Relaxed structures from a DFT study of NH2 adsorbed on Rh(111) precovered with 1.3 hfac per nm²

They can include metastable forms and reference structures, such as a clean host or a free molecule. Learned potentials proposed many of the starting structures, and made any amorphous part.

A slab (C10F12H4NO4Rh100), relaxed in rev-vdW-DF2 with the first 50 atoms held:
131
Lattice="13.4753 0 0 -6.7377 11.67 0 0 0 25" pbc="T T F"
Rh 0 1.556 6
Rh 2.695 1.556 6
Rh 5.39 1.556 6
Rh 8.085 1.556 6
Rh 10.78 1.556 6
Rh -1.347 3.89 6
Rh 1.348 3.89 6
Rh 4.043 3.89 6
Rh 6.738 3.89 6
Rh 9.433 3.89 6
Rh -2.695 6.224 6
Rh 0 6.224 6
Rh 2.695 6.224 6
Rh 5.39 6.224 6
Rh 8.085 6.224 6
Rh -4.043 8.558 6
Rh -1.347 8.558 6
Rh 1.348 8.558 6
Rh 4.043 8.558 6
Rh 6.738 8.558 6
Rh -5.39 10.892 6
Rh -2.695 10.892 6
Rh 0 10.892 6
Rh 2.695 10.892 6
Rh 5.39 10.892 6
Rh 1.348 0.778 8.2
Rh 4.043 0.778 8.2
Rh 6.738 0.778 8.2
Rh 9.433 0.778 8.2
Rh 12.128 0.778 8.2
Rh 0 3.112 8.2
Rh 2.695 3.112 8.2
Rh 5.39 3.112 8.2
Rh 8.085 3.112 8.2
Rh 10.78 3.112 8.2
Rh -1.347 5.446 8.2
Rh 1.348 5.446 8.2
Rh 4.043 5.446 8.2
Rh 6.738 5.446 8.2
Rh 9.433 5.446 8.2
Rh -2.695 7.78 8.2
Rh 0 7.78 8.2
Rh 2.695 7.78 8.2
Rh 5.39 7.78 8.2
Rh 8.085 7.78 8.2
Rh -4.043 10.114 8.2
Rh -1.347 10.114 8.2
Rh 1.348 10.114 8.2
Rh 4.043 10.114 8.2
Rh 6.738 10.114 8.2
Rh 2.695 4.665 10.345
Rh -1.352 6.996 10.349
Rh -2.701 9.332 10.345
Rh 2.696 9.338 10.345
Rh 5.389 0.002 10.353
Rh 8.092 0.002 10.357
Rh 1.338 2.324 10.351
Rh 4.019 2.317 10.402
Rh 6.753 2.329 10.38
Rh 9.44 2.34 10.384
Rh 12.122 2.309 10.419
Rh -0.012 4.66 10.351
Rh 5.399 4.664 10.351
Rh 8.085 4.674 10.367
Rh 10.766 4.658 10.363
Rh 1.343 7.001 10.35
Rh 4.057 7.004 10.354
Rh 6.763 6.999 10.421
Rh 9.43 6.997 10.362
Rh -0.029 9.322 10.395
Rh 5.402 9.336 10.378
Rh 8.079 9.312 10.397
Rh -4.049 11.663 10.354
Rh 4.066 11.656 10.404
Rh 6.732 11.66 10.367
Rh 5.402 1.56 12.527
Rh -1.339 3.92 12.518
Rh 1.356 3.946 12.51
Rh 4.035 3.91 12.521
Rh 6.7 3.886 12.515
Rh 9.433 3.945 12.543
Rh 0.024 6.229 12.514
Rh 2.701 6.229 12.518
Rh 5.371 6.211 12.528
Rh 1.331 8.549 12.519
Rh 4.009 8.538 12.516
Rh -4.019 8.636 12.532
Rh 2.68 10.827 12.493
Rh -2.663 10.944 12.509
Rh 0.003 10.898 12.531
Rh 8.088 1.541 12.616
Rh -0.015 1.635 12.559
Rh 2.667 1.585 12.599
Rh 10.756 1.562 12.629
Rh -2.647 6.22 12.552
Rh -1.362 8.577 12.601
Rh 6.742 8.563 12.565
Rh -5.362 10.901 12.55
Rh 8.099 6.227 12.754
Rh 5.403 10.893 12.79
O 1.247 1.305 14.249
N 9.406 1.464 14.187
O -2.782 8.309 14.244
C -2.992 6.948 14.467
C -5.676 11.607 14.476
O 9.189 4.226 14.555
O 6.505 8.849 14.56
C 9.025 6.658 14.666
C 6.348 11.291 14.694
H 9.417 0.625 14.774
H 9.344 2.312 14.771
C 8.482 5.334 14.751
C 5.815 9.96 14.77
H 8.447 7.464 15.134
H 12.522 0.411 15.205
F 6.585 3.987 15.313
F 3.879 8.661 15.342
F -3.429 11.451 15.324
F -0.785 6.929 15.406
C -2.049 6.469 15.588
C -4.728 11.167 15.607
F -1.979 5.127 15.695
C 7.277 5.106 15.672
F 6.412 6.138 15.692
C 4.641 9.714 15.727
F -4.81 9.852 15.884
F 3.814 10.79 15.855
F 1.699 0.17 16.746
F -2.478 6.95 16.784
F 7.713 4.905 16.938
F 5.118 9.435 16.959

A slab (C10F12H4NO4Rh100), relaxed in rev-vdW-DF2 with the first 50 atoms held:
131
Lattice="13.4753 0 0 -6.7377 11.67 0 0 0 25" pbc="T T F"
Rh 0 1.556 6
Rh 2.695 1.556 6
Rh 5.39 1.556 6
Rh 8.085 1.556 6
Rh 10.78 1.556 6
Rh -1.347 3.89 6
Rh 1.348 3.89 6
Rh 4.043 3.89 6
Rh 6.738 3.89 6
Rh 9.433 3.89 6
Rh -2.695 6.224 6
Rh 0 6.224 6
Rh 2.695 6.224 6
Rh 5.39 6.224 6
Rh 8.085 6.224 6
Rh -4.043 8.558 6
Rh -1.347 8.558 6
Rh 1.348 8.558 6
Rh 4.043 8.558 6
Rh 6.738 8.558 6
Rh -5.39 10.892 6
Rh -2.695 10.892 6
Rh 0 10.892 6
Rh 2.695 10.892 6
Rh 5.39 10.892 6
Rh 1.348 0.778 8.2
Rh 4.043 0.778 8.2
Rh 6.738 0.778 8.2
Rh 9.433 0.778 8.2
Rh 12.128 0.778 8.2
Rh 0 3.112 8.2
Rh 2.695 3.112 8.2
Rh 5.39 3.112 8.2
Rh 8.085 3.112 8.2
Rh 10.78 3.112 8.2
Rh -1.347 5.446 8.2
Rh 1.348 5.446 8.2
Rh 4.043 5.446 8.2
Rh 6.738 5.446 8.2
Rh 9.433 5.446 8.2
Rh -2.695 7.78 8.2
Rh 0 7.78 8.2
Rh 2.695 7.78 8.2
Rh 5.39 7.78 8.2
Rh 8.085 7.78 8.2
Rh -4.043 10.114 8.2
Rh -1.347 10.114 8.2
Rh 1.348 10.114 8.2
Rh 4.043 10.114 8.2
Rh 6.738 10.114 8.2
Rh 2.69 0.002 10.344
Rh 5.4 0.005 10.344
Rh -2.69 9.333 10.34
Rh 2.697 9.335 10.347
Rh 8.093 0.005 10.356
Rh 1.329 2.324 10.37
Rh 4.024 2.322 10.401
Rh 6.757 2.337 10.376
Rh 9.434 2.347 10.384
Rh 12.106 2.32 10.388
Rh -0.012 4.655 10.355
Rh 2.693 4.66 10.352
Rh 5.399 4.67 10.356
Rh 8.085 4.684 10.368
Rh 10.765 4.661 10.37
Rh -4.043 7.001 10.359
Rh -1.349 6.995 10.351
Rh 1.345 6.995 10.351
Rh 4.058 7.004 10.356
Rh 6.765 7.021 10.435
Rh -5.387 9.34 10.417
Rh -0.023 9.32 10.394
Rh 5.399 9.344 10.382
Rh 4.056 11.667 10.383
Rh 6.728 11.666 10.361
Rh 5.427 1.562 12.524
Rh -1.329 3.899 12.522
Rh 1.355 3.912 12.52
Rh 4.034 3.897 12.526
Rh 6.704 3.891 12.515
Rh 9.431 3.951 12.548
Rh 0.032 6.215 12.516
Rh 2.704 6.217 12.523
Rh 5.376 6.223 12.533
Rh 1.339 8.54 12.52
Rh 4.012 8.529 12.519
Rh -4.002 8.624 12.524
Rh 2.68 10.823 12.489
Rh -5.313 10.9 12.508
Rh -2.633 10.935 12.495
Rh 0.01 10.894 12.529
Rh 2.705 1.546 12.59
Rh 8.084 1.544 12.619
Rh -0.017 1.59 12.596
Rh 10.732 1.57 12.613
Rh -2.641 6.216 12.559
Rh -1.346 8.569 12.599
Rh 6.757 8.595 12.595
Rh 5.359 10.907 12.718
Rh 8.099 6.241 12.755
N 9.398 1.474 14.192
O -2.782 8.317 14.239
O 1.691 0.344 14.285
C 0.452 0.878 14.525
C -2.991 6.956 14.469
O 6.891 9.337 14.535
O 9.166 4.238 14.559
C 9.024 6.674 14.668
C 5.91 10.218 14.709
C 6.013 11.662 14.67
H 9.403 0.632 14.776
H 9.337 2.32 14.778
C 8.471 5.354 14.751
H 8.455 7.487 15.139
H 11.921 0.507 15.161
F 6.547 4.043 15.316
F 4.373 8.443 15.258
F 1.489 2.873 15.386
F -0.778 6.905 15.395
C 0.516 1.961 15.616
C -2.055 6.488 15.598
C 4.807 9.672 15.635
F -0.658 2.627 15.736
C 7.26 5.149 15.67
F -2.028 5.151 15.748
F 6.414 6.2 15.684
F 3.706 10.477 15.706
F 0.781 1.392 16.818
F -2.463 7.022 16.779
F 7.689 4.948 16.938
F 5.291 9.554 16.889

A slab (C10F12H4NO4Rh100), relaxed in rev-vdW-DF2 with the first 50 atoms held:
131
Lattice="13.4753 0 0 -6.7377 11.67 0 0 0 25" pbc="T T F"
Rh 0 1.556 6
Rh 2.695 1.556 6
Rh 5.39 1.556 6
Rh 8.085 1.556 6
Rh 10.78 1.556 6
Rh -1.347 3.89 6
Rh 1.348 3.89 6
Rh 4.043 3.89 6
Rh 6.738 3.89 6
Rh 9.433 3.89 6
Rh -2.695 6.224 6
Rh 0 6.224 6
Rh 2.695 6.224 6
Rh 5.39 6.224 6
Rh 8.085 6.224 6
Rh -4.043 8.558 6
Rh -1.347 8.558 6
Rh 1.348 8.558 6
Rh 4.043 8.558 6
Rh 6.738 8.558 6
Rh -5.39 10.892 6
Rh -2.695 10.892 6
Rh 0 10.892 6
Rh 2.695 10.892 6
Rh 5.39 10.892 6
Rh 1.348 0.778 8.2
Rh 4.043 0.778 8.2
Rh 6.738 0.778 8.2
Rh 9.433 0.778 8.2
Rh 12.128 0.778 8.2
Rh 0 3.112 8.2
Rh 2.695 3.112 8.2
Rh 5.39 3.112 8.2
Rh 8.085 3.112 8.2
Rh 10.78 3.112 8.2
Rh -1.347 5.446 8.2
Rh 1.348 5.446 8.2
Rh 4.043 5.446 8.2
Rh 6.738 5.446 8.2
Rh 9.433 5.446 8.2
Rh -2.695 7.78 8.2
Rh 0 7.78 8.2
Rh 2.695 7.78 8.2
Rh 5.39 7.78 8.2
Rh 8.085 7.78 8.2
Rh -4.043 10.114 8.2
Rh -1.347 10.114 8.2
Rh 1.348 10.114 8.2
Rh 4.043 10.114 8.2
Rh 6.738 10.114 8.2
Rh 1.355 2.33 10.346
Rh -0.002 4.672 10.35
Rh -2.702 9.33 10.343
Rh -4.05 11.664 10.349
Rh 5.391 0.003 10.355
Rh -1.329 2.321 10.386
Rh 4.029 2.312 10.424
Rh 6.731 2.333 10.36
Rh 9.441 2.343 10.373
Rh 2.703 4.667 10.351
Rh 5.397 4.669 10.353
Rh 8.088 4.673 10.372
Rh 10.765 4.66 10.366
Rh -1.349 7.003 10.352
Rh 1.344 7.017 10.358
Rh 4.056 7.009 10.357
Rh 6.762 6.998 10.423
Rh 9.43 6.995 10.362
Rh -0.032 9.342 10.424
Rh 2.692 9.341 10.357
Rh 5.4 9.336 10.376
Rh 8.076 9.31 10.4
Rh 1.349 11.667 10.359
Rh 4.067 11.654 10.392
Rh 6.737 11.659 10.361
Rh 8.128 1.574 12.482
Rh 10.794 1.557 12.518
Rh -1.335 3.914 12.514
Rh 1.358 3.95 12.509
Rh 4.047 3.899 12.526
Rh 6.711 3.889 12.518
Rh -2.651 6.208 12.55
Rh 0.027 6.234 12.517
Rh 2.702 6.238 12.522
Rh 5.367 6.215 12.527
Rh 4.004 8.55 12.518
Rh -4.033 8.616 12.536
Rh 1.329 8.581 12.528
Rh -2.715 10.906 12.481
Rh 2.694 10.896 12.53
Rh 5.384 1.546 12.626
Rh 0.003 1.644 12.55
Rh 2.663 1.583 12.594
Rh 9.447 3.884 12.581
Rh -1.373 8.563 12.601
Rh 6.735 8.561 12.576
Rh -5.372 10.898 12.555
Rh -0.003 10.923 12.637
Rh 8.102 6.207 12.747
Rh 5.393 10.908 12.763
N 6.128 0.444 14.211
O 1.229 1.305 14.253
O -2.8 8.279 14.254
C -3.004 6.915 14.47
C -5.709 11.608 14.477
O 9.136 4.166 14.57
O 6.433 8.864 14.567
C 9.014 6.614 14.666
C 6.31 11.309 14.678
H 5.422 0.032 14.83
H 6.855 0.877 14.79
C 8.465 5.29 14.758
C 5.757 9.986 14.757
H 8.436 7.419 15.139
H 12.485 0.438 15.176
F 6.542 3.977 15.325
F 3.813 8.699 15.319
F -0.792 6.881 15.397
F -3.478 11.464 15.369
C -2.06 6.432 15.586
C -4.788 11.16 15.623
F -2.005 5.092 15.697
C 7.247 5.092 15.674
F 6.393 6.134 15.671
C 4.542 9.79 15.675
F 3.705 10.856 15.692
F -4.853 9.844 15.881
F 1.619 0.147 16.763
F -2.478 6.924 16.783
F 7.669 4.906 16.946
F 4.967 9.587 16.943
